a-InGaZnO4 (cooling rate 270 K/ps), Ga atom (neighbours O at 1.88, 1.89, 1.93, 1.93 and 2.06 Å; nearest metal Zn at 2.96 Å; 2.49 Å from the defect) at interstitial H (charge +1; as a hydroxyl; nearest metals Ga at 2.3 Å, In at 2.5 Å, Ga at 2.5 Å, Zn at 2.6 Å and Ga at 2.7 Å) by LAK on r²SCAN geometries (remark: such values missed their lab check; a learned potential made the glass; the sign means little, as η is near 1) => ⁷¹Ga quadrupole coupling constant (C_Q) 16.1 MHz, asymmetry parameter η of the electric field gradient tensor 0.95